Calculated properties

When the (11-20) surface of MgZnSe2 in P3m1 (6.2 Å film) is calculated with PBE+D3(BJ) (remark: doubtful: it includes the strain energy of another functional's geometry), the surface formation energy is 0.61 J/m^2. When Cu4OSe in P-43m is calculated with r²SCAN+rVV10, the V/N is 17.0 Å³ per atom. We ran DFT-LDA on Al2B3P5 (010) in Cm (6.8 Å film) (remark: doubtful: it includes the strain energy of another functional's geometry) and found that its surface formation energy is 1.27 J/m^2. When the (11-20) surface of O3-NaTiO2 in R-3m (6.0 Å film) is calculated with DFT (PBE), the work function φ is 2.12 eV.